Crystal & Symmetry & System & Method & Remark & Result \\
\hline
AlPtZr & P-62c, no. 190 & iridium-on-platinum substitution (next to 6 Al and 3 Zr), 1 in 12 & r²SCAN & - & mean density of states in a window of roughly ±0.4 eV centred on E$_F$ 0.467 states/eV per atom \\
PtCo$_4$Fe & - & thin film exposing the (10-10) face, about 10 Å thick, with Ni for the outermost Co & GGA-PBEsol & - & ⟨d$_{NN}$⟩ 2.339 Å; thickness excluding van der Waals radii 9.046 Å; distance from a substituted site to the nearest host atom in the film 2.232 Å \\
Cu$_3$BeS$_4$ & P-43m, no. 215 & - & LDA & doubtful: it includes the strain energy of another functional's geometry & ΔH$_{mix}$ relative to BeS (F-43m) and CuS (F-43m) 27.78 meV atom⁻¹ \\
copper metasilicate & Pmma, no. 51 & chlorine-on-oxygen substitution (2-fold site), 1 in 18 & r²SCAN+D3(BJ) & not the ground state & unit-cell parameter a 8.722 Å; lattice parameter b 2.883 Å; c-axis lattice parameter 4.771 Å; mean dopant–neighbour distance over the 2 closest atoms 2.181 Å; relative change in volume per atom 6.726 % \\
niobium disulfide & R3m, no. 160 & 2D slab, 1 layer & vdW-DF2 & - & mean density of states in a window of roughly ±0.2 eV centred on E$_F$ 0.777 states/eV per atom \\
GaNi$_7$As$_2$ & I4/mmm, no. 139 & - & LDA & doubtful: it includes the strain energy of another functional's geometry & formation enthalpy -0.27 eV per atom \\
Pt$_3$Sc$_2$Mg$_2$ & R-3m, no. 166 & neutral scandium antisite on the platinum site (14-fold site), 49-atom cell & HSE & - & mean density of states in a window of roughly ±0.4 eV centred on E$_F$ 0.426 states/eV per atom \\
Bi$_2$CuY & P4/nmm, no. 129 & - & r²SCAN+D3(BJ) & - & average volume per atom 24.1 Å^3/atom \\
PbSrHfS4 & Cmmm & - & vdW-DF3-opt2 & doubtful: it includes the strain energy of another functional's geometry & formation enthalpy -1.48 eV per atom \\
Cd3Zn2S3Se2 & Imm2 & (100) surface, 8.1 Å film & PET-MAD-S 1.6 (machine-learned potential) & - & surface energy σ 0.41 J m-2 \\
AgP$_2$VS$_6$ & - & antimony-on-phosphorus substitution in a sheet, 1 in 4 & HSE & not the ground state & unit-cell parameter a 6.148 Å; lattice parameter b 10.87 Å; thickness excluding van der Waals radii 4.925 Å; mean dopant–neighbour distance over the 4 closest atoms 2.375 Å; change in the in-plane area per atom 4.161 % \\
SnPd$_2$Ti$_2$ & R-3m, no. 166 & (0001) facet, 9.5 Å film & WC & - & mean density of states in a window of roughly ±0.2 eV centred on E$_F$ 0.786 states/eV per atom; spin polarisation of the electronic states near the Fermi level 10.08 %; largest local spin magnetic moment μ$_{spin}$ 0.258 μB \\